DFT results

| Crystal | Space group | Method | Lowest optical phonon at the zone centre (negative if imaginary) [cm⁻¹] | Mean lattice thermal conductivity at 300 K [W/(m K)] | Lattice thermal conductivity across the c axis at 300 K [W/(m K)] | Mean lattice thermal conductivity at 300 K with a single isotope of each element [W/(m K)] |
|---|---|---|---|---|---|---|
| Li2HfF6 (lithium hexafluorohafnate) | P-31m | PBEsol | 157.3 | 3.009 | 2.724 | 3.013 |